Calculated properties

* Lu + Re system (two neutral atoms in free space), lowest electronic state found, classical scattering by the repulsive part of the potential, by centre-of-mass energy: scalar-relativistic CCSD(T) (remark: not checked against measurements; less sure, as one determinant describes the pair poorly) momentum-transfer cross section (at 100 eV) 4.97 Å², momentum-transfer cross section (at 300 eV) 3.40 Å²